Computed values

* InₓGa₁₋ₓAs (x = 0.375)/indium phosphide heterojunction, pseudomorphic on In₀.₃₇₅Ga₀.₆₂₅As(001): HSE06 + SOC CBM of InP relative to In₀.₃₇₅Ga₀.₆₂₅As 0.258 eV, VBM of In₀.₃₇₅Ga₀.₆₂₅As relative to InP 0.403 eV, theoretical Eg(In₀.₃₇₅Ga₀.₆₂₅As) 0.743 eV, theoretical Eg(InP) 1.40 eV
* AlₓGa₁₋ₓAs (x = 0.125)/InₓAl₁₋ₓP (x = 0.3125) heterojunction, pseudomorphic on GaAs(001): HSE06 + SOC CBM of In₀.₃₁₂₅Al₀.₆₈₇₅P relative to Al₀.₁₂₅Ga₀.₈₇₅As -0.0789 eV, VBM of Al₀.₁₂₅Ga₀.₈₇₅As relative to In₀.₃₁₂₅Al₀.₆₈₇₅P 0.726 eV, theoretical Eg(Al₀.₁₂₅Ga₀.₈₇₅As) 1.44 eV, theoretical Eg(In₀.₃₁₂₅Al₀.₆₈₇₅P) 2.09 eV
* potassium tantalate/lanthanum scandate heterojunction, pseudomorphic on PbSnO₃(001): a dielectric-dependent hybrid + SOC (remark: this method failed a lab check: barrier for electrons) CBM of LaScO₃ relative to KTaO₃ 2.46 eV
* Al₀.₂₅Ga₀.₇₅As₀.₁₂₅P₀.₈₇₅/GaAs₁₋ₓPₓ (x = 0.75) heterojunction, pseudomorphic on GaP(001): HSE06 + SOC CBM of GaAs₀.₂₅P₀.₇₅ relative to Al₀.₂₅Ga₀.₇₅As₀.₁₂₅P₀.₈₇₅ 0.135 eV, VBM of Al₀.₂₅Ga₀.₇₅As₀.₁₂₅P₀.₈₇₅ relative to GaAs₀.₂₅P₀.₇₅ -0.252 eV, theoretical Eg(Al₀.₂₅Ga₀.₇₅As₀.₁₂₅P₀.₈₇₅) 2.10 eV, theoretical Eg(GaAs₀.₂₅P₀.₇₅) 1.99 eV
* In₀.₀₆₂₅Al₀.₂₅Ga₀.₆₈₇₅As/In₀.₁₂₅Ga₀.₈₇₅As₀.₇₅P₀.₂₅ heterojunction, pseudomorphic on In₀.₁₂₅Al₀.₈₇₅As(001): HSE06 + SOC CBM of In₀.₁₂₅Ga₀.₈₇₅As₀.₇₅P₀.₂₅ relative to In₀.₀₆₂₅Al₀.₂₅Ga₀.₆₈₇₅As -0.144 eV, VBM of In₀.₀₆₂₅Al₀.₂₅Ga₀.₆₈₇₅As relative to In₀.₁₂₅Ga₀.₈₇₅As₀.₇₅P₀.₂₅ -0.0722 eV, theoretical Eg(In₀.₀₆₂₅Al₀.₂₅Ga₀.₆₈₇₅As) 1.44 eV, theoretical Eg(In₀.₁₂₅Ga₀.₈₇₅As₀.₇₅P₀.₂₅) 1.22 eV
* silicon/Si₁₋ₓGeₓ (x = 0.375) heterojunction, pseudomorphic on Si(001): HSE06 + SOC CBM of Si₀.₆₂₅Ge₀.₃₇₅ relative to Si 0.125 eV, VBM of Si relative to Si₀.₆₂₅Ge₀.₃₇₅ -0.392 eV, theoretical Eg(Si) 1.12 eV, theoretical Eg(Si₀.₆₂₅Ge₀.₃₇₅) 0.856 eV
* Ca0.5Pb0.5HfO3/Sr0.5Pb0.5HfO3 on Sr0.5Pb0.5HfO3(001): a dielectric-dependent hybrid + SOC (remark: this method failed a lab check: barrier for electrons) CBM of Sr₀.₅Pb₀.₅HfO₃ relative to Ca₀.₅Pb₀.₅HfO₃ -0.306 eV
* In0.5Al0.3125Ga0.1875P/GaAs on GaAs(001): HSE06 + SOC CBM of GaAs relative to In₀.₅Al₀.₃₁₂₅Ga₀.₁₈₇₅P -0.228 eV, VBM of In₀.₅Al₀.₃₁₂₅Ga₀.₁₈₇₅P relative to GaAs -0.667 eV, theoretical Eg(In₀.₅Al₀.₃₁₂₅Ga₀.₁₈₇₅P) 2.20 eV, theoretical Eg(GaAs) 1.30 eV
* InₓGa₁₋ₓP (x = 0.6875)/AlP₁₋ₓSbₓ (x = 0.625) heterojunction, pseudomorphic on InP(110): HSE06 + SOC CBM of AlP₀.₃₇₅Sb₀.₆₂₅ relative to In₀.₆₈₇₅Ga₀.₃₁₂₅P 0.490 eV, VBM of In₀.₆₈₇₅Ga₀.₃₁₂₅P relative to AlP₀.₃₇₅Sb₀.₆₂₅ -0.345 eV, theoretical Eg(In₀.₆₈₇₅Ga₀.₃₁₂₅P) 1.23 eV, theoretical Eg(AlP₀.₃₇₅Sb₀.₆₂₅) 1.37 eV
* Si₁₋ₓGeₓ (x = 0.40625)/Si₁₋ₓGeₓ (x = 0.59375) heterojunction, pseudomorphic on Si₀.₆₃₅Ge₀.₃₆₅(001): HSE06 + SOC CBM of Si₀.₄₀₆₂₅Ge₀.₅₉₃₇₅ relative to Si₀.₅₉₃₇₅Ge₀.₄₀₆₂₅ 0.0937 eV, VBM of Si₀.₅₉₃₇₅Ge₀.₄₀₆₂₅ relative to Si₀.₄₀₆₂₅Ge₀.₅₉₃₇₅ -0.191 eV, theoretical Eg(Si₀.₅₉₃₇₅Ge₀.₄₀₆₂₅) 0.986 eV, theoretical Eg(Si₀.₄₀₆₂₅Ge₀.₅₉₃₇₅) 0.889 eV
* In₀.₄₃₇₅Ga₀.₅₆₂₅As₀.₁₂₅P₀.₈₇₅/InₓAl₁₋ₓP (x = 0.4375) heterojunction, pseudomorphic on In₀.₃₇₅Al₀.₆₂₅As(110): HSE06 + SOC CBM of In₀.₄₃₇₅Al₀.₅₆₂₅P relative to In₀.₄₃₇₅Ga₀.₅₆₂₅As₀.₁₂₅P₀.₈₇₅ 0.388 eV, VBM of In₀.₄₃₇₅Ga₀.₅₆₂₅As₀.₁₂₅P₀.₈₇₅ relative to In₀.₄₃₇₅Al₀.₅₆₂₅P 0.335 eV, theoretical Eg(In₀.₄₃₇₅Ga₀.₅₆₂₅As₀.₁₂₅P₀.₈₇₅) 1.27 eV, theoretical Eg(In₀.₄₃₇₅Al₀.₅₆₂₅P) 2.00 eV
* GaAs/In0.125Ga0.875As on In0.125Al0.875As(001): HSE06 + SOC CBM of In₀.₁₂₅Ga₀.₈₇₅As relative to GaAs -0.136 eV, VBM of GaAs relative to In₀.₁₂₅Ga₀.₈₇₅As 0.0200 eV, theoretical Eg(GaAs) 1.14 eV, theoretical Eg(In₀.₁₂₅Ga₀.₈₇₅As) 1.02 eV
* InₓGa₁₋ₓAs (x = 0.6875)/InₓAl₁₋ₓAs (x = 0.5625) heterojunction, pseudomorphic on InP(001): HSE06 + SOC CBM of In₀.₅₆₂₅Al₀.₄₃₇₅As relative to In₀.₆₈₇₅Ga₀.₃₁₂₅As 0.548 eV, VBM of In₀.₆₈₇₅Ga₀.₃₁₂₅As relative to In₀.₅₆₂₅Al₀.₄₃₇₅As 0.268 eV, theoretical Eg(In₀.₆₈₇₅Ga₀.₃₁₂₅As) 0.477 eV, theoretical Eg(In₀.₅₆₂₅Al₀.₄₃₇₅As) 1.29 eV
* SrSnₓTi₁₋ₓO₃ (x = 0.75)/SrZrₓTi₁₋ₓO₃ (x = 0.25) heterojunction, pseudomorphic on KNbO₃(001): a dielectric-dependent hybrid + SOC (remark: this method failed a lab check: barrier for electrons) CBM of SrZr₀.₂₅Ti₀.₇₅O₃ relative to SrSn₀.₇₅Ti₀.₂₅O₃ -0.994 eV
* β-Ga₂O₃/β-AlInₓGa₁₋ₓO₃ (x = 0.25) heterojunction, pseudomorphic on β-Ga₂O₃(010): a dielectric-dependent hybrid + SOC CBM of β-AlIn₀.₂₅Ga₀.₇₅O₃ relative to β-Ga₂O₃ 0.623 eV, theoretical Eg(β-Ga₂O₃) 5.04 eV, theoretical Eg(β-AlIn₀.₂₅Ga₀.₇₅O₃) 5.73 eV
* GaAs/In0.125Al0.5Ga0.375As0.6875Sb0.3125 on GaAs(001): HSE06 + SOC CBM of In₀.₁₂₅Al₀.₅Ga₀.₃₇₅As₀.₆₈₇₅Sb₀.₃₁₂₅ relative to GaAs 0.255 eV, VBM of GaAs relative to In₀.₁₂₅Al₀.₅Ga₀.₃₇₅As₀.₆₈₇₅Sb₀.₃₁₂₅ -0.242 eV, theoretical Eg(GaAs) 1.30 eV, theoretical Eg(In₀.₁₂₅Al₀.₅Ga₀.₃₇₅As₀.₆₈₇₅Sb₀.₃₁₂₅) 1.32 eV
* Al0.25Ga0.75Sb/GaSb on GaSb(001): HSE06 + SOC CBM of GaSb relative to Al₀.₂₅Ga₀.₇₅Sb -0.178 eV, VBM of Al₀.₂₅Ga₀.₇₅Sb relative to GaSb -0.113 eV, theoretical Eg(Al₀.₂₅Ga₀.₇₅Sb) 0.880 eV, theoretical Eg(GaSb) 0.589 eV
* InₓGa₁₋ₓSb (x = 0.5)/indium arsenide heterojunction, pseudomorphic on In₀.₂₅Al₀.₇₅Sb(001): HSE06 + SOC (remark: a layer has next to no gap) CBM of InAs relative to In₀.₅Ga₀.₅Sb -0.708 eV, VBM of In₀.₅Ga₀.₅Sb relative to InAs 0.461 eV, theoretical Eg(In₀.₅Ga₀.₅Sb) 0.271 eV, theoretical Eg(InAs) 0.0234 eV
* HgₓCd₁₋ₓTe (x = 0.6875)/cadmium telluride heterojunction, pseudomorphic on CdTe(001): HSE06 + SOC CBM of CdTe relative to Hg₀.₆₈₇₅Cd₀.₃₁₂₅Te 0.822 eV, VBM of Hg₀.₆₈₇₅Cd₀.₃₁₂₅Te relative to CdTe 0.339 eV, theoretical Eg(Hg₀.₆₈₇₅Cd₀.₃₁₂₅Te) 0.105 eV, theoretical Eg(CdTe) 1.27 eV
* zinc oxide/Mg₀.₁₂₅Cd₀.₁₂₅Zn₀.₇₅O heterojunction, pseudomorphic on In₀.₁₂₅Ga₀.₈₇₅N(0001): HSE06 + SOC CBM of Mg₀.₁₂₅Cd₀.₁₂₅Zn₀.₇₅O relative to ZnO -0.156 eV, theoretical Eg(ZnO) 2.47 eV, theoretical Eg(Mg₀.₁₂₅Cd₀.₁₂₅Zn₀.₇₅O) 2.40 eV
* In0.875Ga0.125As/InAs0.75P0.25 on GaSb(001): HSE06 + SOC CBM of InAs₀.₇₅P₀.₂₅ relative to In₀.₈₇₅Ga₀.₁₂₅As 0.125 eV, VBM of In₀.₈₇₅Ga₀.₁₂₅As relative to InAs₀.₇₅P₀.₂₅ 0.0917 eV, theoretical Eg(In₀.₈₇₅Ga₀.₁₂₅As) 0.218 eV, theoretical Eg(InAs₀.₇₅P₀.₂₅) 0.435 eV
* InₓGa₁₋ₓSb (x = 0.1875)/In₀.₁₂₅Al₀.₂₅Ga₀.₆₂₅As₀.₂₅Sb₀.₇₅ heterojunction, pseudomorphic on InAs(001): HSE06 + SOC CBM of In₀.₁₂₅Al₀.₂₅Ga₀.₆₂₅As₀.₂₅Sb₀.₇₅ relative to In₀.₁₈₇₅Ga₀.₈₁₂₅Sb -0.00975 eV, VBM of In₀.₁₈₇₅Ga₀.₈₁₂₅Sb relative to In₀.₁₂₅Al₀.₂₅Ga₀.₆₂₅As₀.₂₅Sb₀.₇₅ 0.280 eV, theoretical Eg(In₀.₁₈₇₅Ga₀.₈₁₂₅Sb) 0.439 eV, theoretical Eg(In₀.₁₂₅Al₀.₂₅Ga₀.₆₂₅As₀.₂₅Sb₀.₇₅) 0.709 eV
* KₓNa₁₋ₓSbO₃ (x = 0.5)/lead hafnate heterojunction, pseudomorphic on KNbO₃(001): a dielectric-dependent hybrid + SOC (remark: this method failed a lab check: barrier for electrons) CBM of PbHfO₃ relative to K₀.₅Na₀.₅SbO₃ 2.38 eV
* In₀.₁₈₇₅Al₀.₁₂₅Ga₀.₆₈₇₅As/Al₀.₈₁₂₅Ga₀.₁₈₇₅As₀.₈₁₂₅Sb₀.₁₈₇₅ heterojunction, pseudomorphic on GaAs(001): HSE06 + SOC CBM of Al₀.₈₁₂₅Ga₀.₁₈₇₅As₀.₈₁₂₅Sb₀.₁₈₇₅ relative to In₀.₁₈₇₅Al₀.₁₂₅Ga₀.₆₈₇₅As 0.164 eV, VBM of In₀.₁₈₇₅Al₀.₁₂₅Ga₀.₆₈₇₅As relative to Al₀.₈₁₂₅Ga₀.₁₈₇₅As₀.₈₁₂₅Sb₀.₁₈₇₅ 0.133 eV, theoretical Eg(In₀.₁₈₇₅Al₀.₁₂₅Ga₀.₆₈₇₅As) 1.23 eV, theoretical Eg(Al₀.₈₁₂₅Ga₀.₁₈₇₅As₀.₈₁₂₅Sb₀.₁₈₇₅) 1.53 eV